DFT results

At the r2SCAN level, Pt$_{3}$Ge$_{7}$Ru$_{4}$O$_{21}$ [No. 36] (spin-paired calculation) shows an E$_{f}$ of -1.23 eV atom⁻¹. At the r2SCAN+U level, MgCoPdO$_{3}$ [No. 156] shows an E$_{f}$ of -1.65 eV atom⁻¹. At the r2SCAN level, Cu$_{4}$Si$_{3}$ [No. 139] shows an E$_{f}$ of 0.13 eV atom⁻¹. According to r2SCAN, W5Be4B2 [I4/mmm] has an E$_{f}$ of 0.10 eV atom⁻¹. According to r2SCAN, La$_{2}$SiO$_{5}$ (lanthanum oxyorthosilicate) [No. 15] has an E$_{f}$ of -3.58 eV atom⁻¹. According to r2SCAN, NbCoPd$_{7}$ [No. 44] has an E$_{f}$ of -0.23 eV atom⁻¹. According to r2SCAN, VRu$_{8}$Si$_{7}$ [No. 221] has an E$_{f}$ of -0.63 eV atom⁻¹. According to r2SCAN, SrHf$_{2}$CoP$_{4}$ [No. 166] has an E$_{f}$ of -1.10 eV atom⁻¹. At the r2SCAN+U+rVV10 level, BiCoMn2O6 [P21/m] shows an E$_{f}$ of -1.67 eV atom⁻¹. At the r2SCAN+rVV10 level, Zr2As2Te [P-3m1] shows an E$_{f}$ of -1.13 eV atom⁻¹. At the r2SCAN+rVV10 level, ZrWMoO$_{7}$ [No. 1] shows an E$_{f}$ of -2.69 eV atom⁻¹. According to r2SCAN, NbO2F [R3] has an E$_{f}$ of -2.95 eV atom⁻¹. At the r2SCAN+U level, CaSmNiFeO$_{6}$ [No. 7] shows an E$_{f}$ of -2.35 eV atom⁻¹. According to r2SCAN, SrMgFe$_{2}$ [No. 129] has an E$_{f}$ of 0.02 eV atom⁻¹. At the r2SCAN level, NbGa$_{3}$B$_{2}$ [No. 38] shows an E$_{f}$ of -0.31 eV atom⁻¹. At the r2SCAN level, FeAsTe [P21/c] shows an E$_{f}$ of -0.12 eV atom⁻¹.